Calculated properties

With r²SCAN+rVV10, we obtain for Tl$_2$Hg$_3$Te$_4$ in C2/c, no. 15 a cohesive energy (E$_c$) of 2.12 eV per atom. Calculations on fluorite-type titanium hydride with r²SCAN+rVV10 yield a cohesive energy (E$_c$) of 3.76 eV per atom. Experiment gives TiH2 (phase not stated) a cohesive energy of 3.59 eV per atom. With r²SCAN+rVV10, we obtain for tetragonal CsAuI$_3$ perovskite in I4/mmm, no. 139 a cohesive energy (E$_c$) of 2.61 eV per atom. Calculations on TlCl (thallium chloride) in Pm-3m, no. 221 (at the r2SCAN+rVV10 geometry) with AFQMC yield a cohesive energy (E$_c$) of 3.01 eV per atom. Measurements on it find a cohesive energy of 117.5 kcal/mol (298 K). Calculations on lacunar spinel GaNb$_4$S$_8$ with r2SCAN yield a cohesive energy (E$_c$) of 5.19 eV per atom. With AFQMC, we obtain for scheelite strontium tungstate in I4$_1$/a, no. 88 (based on the r2SCAN crystal structure) a cohesive energy (E$_c$) of 6.41 eV per atom. Calculations on Cr$_2$N (dichromium nitride) in P-31m, no. 162 with r2SCAN yield a cohesive energy (E$_c$) of 4.36 eV per atom. In the lab, it shows a cohesive energy of 4.78 eV per atom (hexagonal, atomization enthalpy at 298 K, thermochemical cycle). With RPA, we obtain for ilmenite FeTiO3 in R-3 (on the r2SCAN+U structure) a cohesive energy (E$_c$) of 5.74 eV per atom.